Simulation summary

According to HSE06, V2CAs2 in R-3m has a calculated energy gap of 0.00 eV.

At the HSE06 level, RuMnCaSrO6 in P21, monoclinic shows a calculated energy gap of 0.16 eV.

At the r²SCAN level, Ag4ScY3 in P4/mmm, tetragonal shows a calculated energy gap of 0.00 eV.

According to HSE06, BiAgSe3 in Cmcm, orthorhombic has a calculated energy gap of 0.00 eV.

At the HSE06 level, PbFr2Cl4 in I4/mmm, tetragonal shows a calculated energy gap of 3.31 eV.

At the HSE06 level, K2HfAs2O8 in P-3, trigonal shows a calculated energy gap of 6.12 eV.

At the HSE06 level, C12H8O3S in P-1, triclinic shows a calculated energy gap of 4.07 eV.

At the r²SCAN level, PtMgGd2O6 in P21/c, monoclinic shows a calculated energy gap of 2.61 eV.

According to r²SCAN, AlLi3Cs2O4 in Ibam, orthorhombic has a calculated energy gap of 4.76 eV.

According to HSE06, CoP2O6 in C2/c, monoclinic has a calculated energy gap of 4.91 eV.

According to HSE06, Rb3NbPo2Se2 in Fmm2 has a calculated energy gap of 1.83 eV.

At the HSE06 level, Sr2InGaTe5 in Cmc21 shows a calculated energy gap of 1.09 eV.